Simulation summary

Q: What does r2SCAN give for orthorhombic Tm-123?
A: The G-modulus is 66 GPa and the modulus of elasticity is 168 GPa.

Task: estimate the r2SCAN+rVV10 result for the (110) surface of Sr2AlSbO6 [Fm-3m].
Answer: surface energy σ 1.84 J m⁻²

Q: What does PBEsol give for AgHg3Y4 [I4/mmm, no. 139]?
A: The average volume per atom is 24.2 Å³/atom.

Q: What does Boltzmann equation in r2SCAN+rVV10 give for LaZnPO [P4/nmm]?
A: The off-diagonal share of the lattice thermal conductivity at room temperature from r2SCAN Boltzmann transport is 1.45 %, the ratio of maximum to minimum directional lattice thermal conductivity at room temperature from the Boltzmann transport equation with the r2SCAN functional is 2.54, the 300 K lattice thermal conductivity (LTC) in the lowest-κ direction from r2SCAN Boltzmann transport calculations is 4.33 W/m-K, the mean relative phonon linewidth at room temperature (BTE, r2SCAN) is 1.84 % and the average lattice thermal conductivity at room temperature from the Boltzmann transport equation with r2SCAN is 8.78 W/m-K.